With PBE+D3(BJ), we obtain for a 2D sheet of ordered MoSe₁.₅Te₀.₅ [Cm] (thickness 1 layer) a mean NN distance of 2.559 Å, a z_max − z_min of the atomic positions of 3.558 Å, an a-axis length of 3.333 Å and a lattice parameter b of 5.761 Å.

With GGA-PBEsol, we obtain for HfTeHF [Pmmm] an atomic volume of 22 Å³/atom.

With HSE06@PBE, we obtain for a (112̄0) slab of ordered Mg₀.₅Zn₀.₅O [P3m1] (4.9 Å thick film) an ionization energy of 7.1 eV.

Calculations on a 2D sheet of ordered InSe₀.₅S₀.₅ [R3m] (thickness 1 layer) with PET-OMat-S+D3(BJ) (machine-learned potential) yield a heat of formation of -0.5 eV/atom.

With GGA-PBE, we obtain for a (110) slab of MgHf₂N₃I [P4/mmm] (11.2 Å thick film) a WF of 4.8 eV.

With r²SCAN, we obtain for Si₅CGe₄ [Imm2] (remark: doubtful: it includes the strain energy of another functional's geometry) a heat of formation of 0.1 eV/atom.

With GGA-PBE, we obtain for a (110) slab of ordered Ba₀.₅Sr₀.₅O [P4/mmm] (5.4 Å thick film) a surface energy σ of 0.3 J/m^2.

Calculations on calcite CaCO₃ [R3̄c] with PBE0@PBE yield a calculated E_g of 8.0 eV.

Calculations on a sheet of Hf4ZrSe10 [C2/m] (1 layer) with PBE+D3(BJ) yield a cleavage energy of 0.4 J/m^2.

Calculations on ordered NiP₀.₅As₀.₅ [C2/m] with GGA-PBEsol (remark: without LO-TO splitting) yield a highest optical phonon frequency at Γ of 361 cm-1.

Calculations on ordered Cs₀.₅Rb₀.₅O [Imm2] with PBE+D4 yield a directionally averaged hole effective mass (harmonic mean) of 1.958 m₀.

Calculations on the (001) surface of NiSi [Pmmn] (18.7 Å film) with rVV10 yield a D(E) averaged from about 0.2 eV below to about 0.2 eV above E_F of 0.360 states/eV per atom.